Computed values

AgCuSe in No. 129, uniaxial strain ∥ [110]: +0.5% by GGA-PBEsol (remark: doubtful) => N(E) within ~0.2 eV of EF 0.099 states/eV per atom
Na₃OCl in No. 221, biaxial ε∥ = -2%, (001) plane by HSE => computed energy gap 3.88 eV
SnS₂, two-dimensional (2D) nanosheet by SCAN => formation energy per atom -0.44 eV atom⁻¹
Mn₂IrCo in No. 12, biaxial ε∥ = +2%, (001) plane by PET-OMat-S (machine-learned potential) (remark: not the ground state) => cell volume per atom 12.3 A^3/atom
fcc Cu by GGA-PBE => N(E) within ~0.2 eV of EF 0.308 states/eV per atom, mean carrier speed at the Fermi energy 10.75 10⁵ m/s
Na2NbBiO6 in R-3 by MACE-MPA-0 (machine-learned potential) => lowest zone-center optical phonon frequency (negative if imaginary) -27.78 cm-1
ZnBC in No. 187 by PET-OMat-S (machine-learned potential) => formation energy per atom 0.27 eV atom⁻¹
WTiO₄ in No. 31, (001) biaxial strain, ε∥ = +2%, ε⊥ = 0 by MS2 => computed energy gap 0.00 eV
SrCdBiF in No. 129 by GLLB-SC (remark: doubtful) => hole effective mass (harmonic mean over directions) 0.377 m_e
T-La₂CuO₄ in No. 139 by AM05 (remark: doubtful: it includes the strain energy of another functional's geometry) => formation energy per atom -2.60 eV atom⁻¹
Pb2Zn2S3Se in P3m1 by HSE06@PBE => computed Eg^dir 2.039 eV
LiIn₂ in No. 164 by WC => mean carrier speed at the Fermi energy 9.636 10⁵ m/s